Relaxed structures from a DFT study of C on O's site next to Ti on In's site in In2O3 (Ia-3); on the In site with 6 O at a mean 2.19 Å

They can include metastable forms, forms that only their symmetry keeps from distorting, and reference structures, such as a clean host or a free molecule. Many lattices were held, and may come from another functional. Learned potentials proposed many of the starting structures, and made any amorphous part.

A supercell with the defect (1 C, 63 In, 95 O and 1 Ti atoms, charge +2, net moment 1 μB), relaxed in HSE06:
160
Lattice="0 -10.157 -10.157 0 -10.157 10.157 -10.157 0 10.157" pbc="T T T"
In -2.197 -10.146 -7.63
In -0.008 -7.606 -7.281
O -0.958 -11.587 -6.4
O -1.421 -8.824 -6.047
In -2.562 -12.346 -5.111
In -5.072 -10.148 -5.078
O -3.629 -8.834 -4.096
O -1.42 -13.891 -4.044
O -4.061 -11.58 -3.734
O -0.975 -6.508 -3.735
O -1.252 -11.245 -3.64
Ti -0.055 -12.753 -3.173
In -2.232 -15.302 -2.597
In -2.871 -10.184 -2.53
In -2.2 -5.084 -2.539
In -5.053 -12.693 -2.19
In -0.015 -7.634 -2.209
O -3.593 -14.242 -1.415
O -6.418 -11.135 -1.425
O -1.328 -9.233 -1.428
C -0.48 -13.254 -1.295
O -4.098 -8.744 -1.344
O -0.972 -3.673 -1.333
O -1.409 -16.472 -0.998
O -3.662 -11.499 -0.955
O -1.417 -6.447 -0.978
In -0.001 -20.306 -0.003
In -5.045 -15.234 0.004
In -7.61 -12.357 -0.003
In -5.09 -10.155 0.003
In -2.563 -7.958 -0.006
In -5.07 -5.095 -0.004
In -0.002 -5.099 -0.002
In -2.55 -2.883 -0.003
In -2.518 -12.997 0.05
In -0.053 -10.106 0.08
O -3.634 -16.567 0.967
O -1.421 -11.456 1.034
O -6.508 -8.817 0.964
O -3.657 -6.419 0.965
O -1.436 -1.335 0.966
O -0.975 -18.878 1.335
O -4.093 -13.804 1.342
O -4.113 -3.657 1.345
O -6.054 -11.582 1.352
O -8.823 -11.134 1.42
O -3.743 -9.186 1.427
O -1 -8.693 1.352
O -6.421 -6.053 1.425
O -1.339 -4.109 1.42
O -1.335 -14.248 1.451
In -5.084 -7.619 2.187
In -0.001 -2.541 2.181
In -7.28 -10.157 2.526
In -2.884 -5.081 2.525
In -2.878 -15.228 2.559
In -2.221 -10.139 2.577
In -5.084 -12.699 2.885
In -5.067 -2.543 2.899
O -1.343 -6.052 3.647
O -4.108 -16.656 3.736
O -1.341 -16.208 3.667
O -6.428 -14.26 3.658
O -3.746 -11.139 3.668
O -8.813 -9.189 3.658
O -6.049 -8.738 3.726
O -4.109 -6.498 3.723
O -6.411 -4.1 3.669
O -3.732 -0.964 3.651
O -9.19 -13.805 3.752
O -0.974 -11.575 3.76
O -3.674 -13.892 4.124
O -6.531 -11.485 4.125
O -1.41 -8.814 4.11
O -8.742 -6.421 4.102
O -3.633 -3.746 4.117
In -7.6 -7.939 5.043
In -2.553 -7.293 5.045
In -2.542 -17.432 5.08
In -5.092 -15.247 5.079
In -7.612 -13.026 5.068
In -2.545 -12.361 5.099
In -5.067 -10.154 5.063
In -0.002 -10.164 5.098
In -10.149 -10.137 5.064
In -10.156 -5.075 5.093
In -5.089 -5.081 5.064
In -7.61 -2.877 5.103
O -3.649 -8.819 6.044
O -6.5 -6.418 6.045
O -6.526 -16.569 6.053
O -1.42 -13.896 6.061
O -8.747 -11.516 6.215
O -6.113 -13.821 6.43
O -4.137 -11.582 6.433
O -9.176 -8.729 6.401
O -0.97 -6.499 6.396
O -6.023 -3.655 6.433
O -6.41 -19.342 6.499
O -3.748 -16.212 6.5
O -8.93 -14.174 6.505
O -1.356 -11.13 6.523
O -6.388 -9.163 6.477
O -3.75 -6.065 6.47
O -8.804 -4.114 6.528
In -5.077 -17.778 7.279
In 0 -12.7 7.289
In -5.07 -7.611 7.266
In -7.293 -15.233 7.615
In -2.893 -10.153 7.623
In -7.898 -10.08 7.553
In -7.261 -5.084 7.625
In -10.143 -17.761 7.952
In -5.1 -12.709 7.958
O -8.815 -16.184 8.718
O -3.74 -14.261 8.73
O -1.356 -9.135 8.736
O -8.797 -6.118 8.736
O -6.055 -16.659 8.812
O -6.588 -11.176 8.768
O -4.123 -8.738 8.811
O -6.028 -6.496 8.813
O -9.187 -1.416 8.823
O -9.706 -12.245 8.854
O -8.743 -18.958 9.179
O -6.495 -13.909 9.191
O -3.721 -11.5 9.187
O -8.755 -8.948 9.164
O -6.446 -3.74 9.191
In -7.609 -7.29 10.15
In -7.617 -17.428 10.157
In -10.121 -15.193 10.182
In -5.09 -10.142 10.161
In -2.534 -7.935 10.15
In -7.535 -12.424 10.263
O -6.513 -8.819 11.114
O -8.728 -3.749 11.119
O -8.688 -13.89 11.21
O -9.191 -16.644 11.489
O -6.024 -11.563 11.524
O -8.803 -11.135 11.482
O -9.171 -6.519 11.489
O -3.739 -9.172 11.571
O -6.404 -6.055 11.57
In -10.155 -12.695 12.395
In -5.072 -7.612 12.351
In -7.944 -15.25 12.729
In -7.27 -10.152 12.699
In -7.945 -5.08 12.678
In -10.145 -7.621 13.039
O -8.818 -9.206 13.797
O -9.177 -13.807 13.927
O -6.048 -8.733 13.886
O -6.494 -11.497 14.271
O -8.721 -6.426 14.251
In -7.612 -7.973 15.233
In -10.151 -5.12 15.192
O -8.738 -11.5 16.22
O -9.182 -8.729 16.571
In -7.958 -10.156 17.778
